With PBEsol on r2SCAN+rVV10 geometries, we obtain for a (0001) slab in vacuum with 6 cation layers cleaved from bulk wurtzite ZnO (space group P6_3mc) ((2×2) cell, NH2⁻(ads) on the (+) face, H⁺(ads) on the (−) face, 1 of each per 36 Å²) (remark: not checked against measurements; unsure, as the film's gap is nearly or fully closed in r2SCAN+rVV10; sensitive to the arrangement of H) a vacuum level step across the film (positive-polarization side minus negative-polarization side) of -3.28 eV.

With r2SCAN+rVV10, we obtain for a free-standing (101) film of 8 cation layers cut from polar orthorhombic (Pca21) HfO2 (polar axis c, with 2 × (F⁻ added on the positive face and O replaced by F on the negative face) per 36 Å² cell) (remark: not checked against measurements; it may have no barrier to the lower form; only metastable) a vacuum level step across the film (positive-polarization side minus negative-polarization side) of 0.52 eV.